At the SCAN level, the (110) surface of InAlAsSb (space group Pmn21) (11.2 Å film) shows an electron affinity (EA) of 3.89 eV.
At the SCAN+rVV10 level, P-site Si (Si(P)) in GaBP2 (space group P-4m2) (1 of 16 replaced) (remark: doubtful: the moment doesn't fit the electron count, so bands are partly filled on this k-mesh) shows a total spin moment ms of the cell of 0.556 Bohr magnetons and a maximum local spin moment of 0.062 Bohr magnetons.
At the r2SCAN level, S-site Br (Br(S)) (site 3 of 4) in In5S7 (space group C2/m) (1 of 21 replaced) shows a substitutional energy of 0.12 eV.
According to HSE06, the ZrTa2NbN4(11-20) surface (space group P-6m2) (6.0 Å thick film) has a theoretical electronic band gap of 0.00 eV.
At the PET-MAD-S 1.6 (machine-learned potential) level, Sb-site Ge (Ge(Sb)) in Y2Sb (space group I4/mmm) (1 of 10 replaced) shows a substitutional energy of 0.59 eV.
At the LDA level, Fe-site vanadium in a sheet of Fe2NiTe2 (1 of 8 replaced) shows a vacuum work function of 4.28 eV.
At the mBEEF level, a 2D slab of Na2HfI6 (space group R-3) (number of layers: 2) shows an electron affinity (EA) of 4.26 eV.
At the LDA level, a neutral missing Sn atom (V(Sn)) (next to 3 C and 1 Si) in Sn2Si7C (space group R3m) (40-site supercell) shows an average DOS within approximately ±0.4 eV of the Fermi level of 0.180 states/eV per atom.
According to SevenNet-l3i5 (machine-learned potential), substitutional mercury on the scandium site (site 2 of 4) in Sr3Sc4O9 (space group R3, rhombohedral) (1 in 8) has a substitutional energy of 8.82 eV.
According to HSE06, vanadium-site Ti (Ti(V)) in magnesium orthovanadate (space group Cmce) (1 of 4 replaced) has a theoretical max. energy gap near EF of 3.617 eV, a theoretical HOMO-LUMO gap of 0.092 eV, a total spin moment ms of the cell of 1 Bohr magnetons and a maximum local spin moment of 0.363 Bohr magnetons. As measured, undoped Mg3V2O8 (Cmce) has an optical gap of 3.85 eV (fundamental absorption boundary, optical absorption).
At the r2SCAN level, Cs2NaScH6 (space group Fm-3m) shows a conduction-band effective mass of 0.97 m_0.
At the r²SCAN+D3(BJ) level, a neutral missing Zr atom (V(Zr)) in ordered Zr0.5Ti0.5Zn2 (space group F-43m) (24-site supercell) shows an average DOS within approximately ±0.4 eV of the Fermi level of 0.491 states/eV per atom, a near-EF spin polarization of -0.23 % and a maximum local spin moment of 1.308 Bohr magnetons.
According to SOGGA, Ti2CoZn (space group P4/mmm) (remark: doubtful: it includes the strain energy of another functional's geometry) has a ΔEf of -0.28 eV atom⁻¹.
At the WC level, the SrMg3SnN4(010) surface (space group Cm) (3.4 Å thick film) shows an ionization potential of 3.24 eV.
At the LDA level, the MgRh3In2(10-10) surface (space group P-3m1) (3.9 Å thick film) shows a vacuum work function of 4.61 eV.
According to HSE06, a film with its surfaces parallel to the (100) planes of Sc2Zn2Sn (thickness: approx. 10 Å, indexing: ordered cell) has a theoretical electronic band gap of 0.00 eV.